La₂FeAlO₆ [I4/m, No. 87], -3% biaxial strain in the (110) plane
functional: DFT-PBE
remark: doubtful: the cells may be in different spin or electronic states, so their differences needn't come from the stated change
net spin moment: 0.1 μB/atom

Fe20In3C6 [Fm-3m]
functional: DFT-PBE
net spin moment: 1.3 μB/atom

Ba2RuTaO6 [Fm-3m]
functional: r2SCAN+rVV10
net spin moment: 0.1 μB/atom

CrVO₃ [R32, No. 155], -2% biaxial strain in the (0001) plane
functional: DFT-PBE
net spin moment: 0.0 μB/atom